Simulation summary

rhombohedral IrTe$_{6}$I$_{3}$ (space group R$\bar{3}$c) by HSE06+D3 → volume 31.7 Å³ per atom